Calculated properties

We ran r2SCAN on LuPdZn2 (space group Cmcm, no. 63) and found that its average volume per atom is 17.5 Å³ per atom. When InSnTe (space group R-3m, no. 166) is calculated with r2SCAN+rVV10, the average volume per atom is 35.6 Å³ per atom.